We ran Meep, on r²SCAN on ZrGe$_{2}$ [Cmcm] and found that its contrast of the reticle's dense line/space pattern is 91.2 % and its best focus (BF) difference between two pitches on the photomask is 11.1 nm. We ran Meep, on r²SCAN on Na2AuSn3 [P63/mmc] and found that its contrast of the reticle's dense line/space pattern is 93.8 % and its best focus (BF) difference between two pitches on the photomask is 17.5 nm. We ran Meep, on r²SCAN on Fe3Co [P4/mmm] and found that its contrast of the reticle's dense line/space pattern is 94.0 % and its best focus (BF) difference between two pitches on the photomask is 15.8 nm. We ran Meep, on r²SCAN on PbGe$_{3}$ [P-4m2] and found that its contrast of the reticle's dense line/space pattern is 92.2 % and its best focus (BF) difference between two pitches on the photomask is 15.6 nm.